First-principles data

Compound & Space group & Case & Theory & Defect formation energy E$_f$ (E$_F$ at midgap, most favorable chemical potentials) [eV] \\
\hline
AlPaBr$_6$Cl$_2$ & C2, monoclinic & Se-on-Br substitution (SeBr) & the study of a defect (r2SCAN+rVV10, against HSE06's band edges) & 1.35 \\